{"compound": "Sc6Ru4FeCo", "space_group": "Pmmm", "system": "periodic 1/1 multilayer", "method": "HSE06 hybrid DFT", "theoretical band gap [eV]": 0.00}
{"compound": "La2NiPtGe4", "space_group": "Amm2", "system": "periodic 1/1 multilayer", "method": "HSEsol", "theoretical band gap [eV]": 0.00}